First-principles data

harmonic transition-state theory on optB88-vdW//rev-vdW-DF2 gives the reaction MoO2Br2* → MoO2Br* + Br* on Si-terminated Mo3Si(110) precovered with 5.9 I per nm² (1.35 nm² cell) (remark: the same calculation in rev-vdW-DF2 missed its lab check on clean surfaces' barriers; the barrier may be far too high, as the path may not begin at the reactant's lowest pose; the layer rearranges into a higher form than its reference, and a lower one may exist; only an estimate, as no saddle converged; may be too fast, as any rise to the separated fragments isn't counted) a base-10 logarithm of the reaction probability per incident gas molecule at 300 °C, if not blocked by the layer of -4.6.
harmonic transition-state theory on optB88-vdW//rev-vdW-DF2 gives the surface step Ni(CO)₄(ads) → Ni(CO)₃(ads) + CO(ads) on Al/Ni-terminated NiAl(110) with a preadsorbed CH₃ coverage of 5.3 nm⁻² (0.94 nm² of surface per periodic cell) (remark: the same calculation in rev-vdW-DF2 missed its lab check on clean surfaces' barriers; any barrier to entering the layer is left out; may be too fast, as any rise to the separated fragments isn't counted) a base-10 logarithm of the reaction probability per incident gas molecule at 300 °C, if not blocked by the layer of 0.0.
harmonic transition-state theory on r2SCAN+rVV10//rev-vdW-DF2 gives the reaction Ir(MeCp)(chd)* → Ir(MeCp)* + chd* on Ir(111) precovered with 1.2 (MeCp) per nm² (1.61 nm² cell, chd: 1,3-cyclohexadiene) (remark: the same calculation in rev-vdW-DF2 missed its lab check on clean surfaces' barriers; the path may rise further; any barrier to entering the layer is left out; only an estimate, as no saddle converged; may be too fast, as any rise to the separated fragments isn't counted) a base-10 logarithm of the reaction probability per incident gas molecule at 300 °C, if not blocked by the layer of -3.0.
harmonic transition-state theory on RPBE//rev-vdW-DF2 predicts that the reaction Rh(EtCp)(chd)* → Rh(EtCp)* + chd* on Rh(211) precovered with 7.9 NH per nm² (1.78 nm² cell, chd: 1,3-cyclohexadiene) (remark: any barrier to entering the layer is left out; may be too fast, as any rise to the separated fragments isn't counted) has a base-10 logarithm of the reaction probability per incident gas molecule at 300 °C, if not blocked by the layer of -37.1.